DFT results

## Sn4InSb (space group R3m, #160), without spin polarization
DFT (r2SCAN) results
average volume per atom: 34.6 Å^3/atom

## Zr2GeO6 (space group P2/c, #13)
DFT (r2SCAN) results
average volume per atom: 10.8 Å^3/atom

## In4Zn5As4Te5 (space group Imm2, #44)
r2SCAN+rVV10 results
average volume per atom: 28.1 Å^3/atom

## CdCu22Ca6 (space group Fm-3m, #225)
DFT (r2SCAN) results
average volume per atom: 15.8 Å^3/atom

## WScCN (space group P63mc, #186)
DFT (r2SCAN) results
average volume per atom: 10.6 Å^3/atom

## Sc8C5 (space group C2/m)
DFT (r2SCAN) results
average volume per atom: 16.3 Å^3/atom

## MnNb15C16 (space group Im-3m, #229)
DFT (PBEsol) results
average volume per atom: 10.9 Å^3/atom

## Ta3SiB4 (space group P-6m2, #187)
DFT (r2SCAN) results
average volume per atom: 10.8 Å^3/atom